| Compound | System | Theory | Remark | Result |
|---|---|---|---|---|
| Ni(CH3N(CH3)CH2CHN(CH3)CH3) adsorbed on Ni-terminated δ-Ni2Si(100) (axes b < a < c) | - | rev-vdW-DF2 | - | shortest bond from adsorbate Ni to surface Si 2.33 Å; shortest bond from adsorbate Ni to surface Ni 2.45 Å; shortest bond from adsorbate N to surface Ni 2.06 Å; Ni-N bond length within the adsorbate 1.98 Å; longest C-N bond length within the adsorbate 1.49 Å; Ni-C bond length within the adsorbate 1.94 Å |
| Ni(dmap)2 adsorbed on Ni/Si-terminated NiSi(111) | dmap: 1-dimethylamino-2-propoxide | rev-vdW-DF2 | some starts fell apart, so it may be short-lived | shortest bond from adsorbate Ni to surface Si 2.30 Å; shortest bond from adsorbate Ni to surface Ni 2.48 Å; shortest bond from adsorbate O to surface Si 1.78 Å; longest C-C bond length within the adsorbate 1.53 Å; longest Ni-O bond length within the adsorbate 2.09 Å; longest C-O bond length within the adsorbate 1.46 Å |
| Ni(CH₃C(O)CHC(CH₂)O) adsorbed on Si-terminated NiSi₂(111) | - | rev-vdW-DF2 | - | shortest bond from adsorbate Ni to surface Si 2.21 Å; shortest bond from adsorbate Ni to surface Ni 2.56 Å; shortest bond from adsorbate O to surface Si 1.71 Å; longest Ni-C bond length within the adsorbate 2.16 Å; longest C-C bond length within the adsorbate 1.49 Å; longest C-O bond length within the adsorbate 1.41 Å |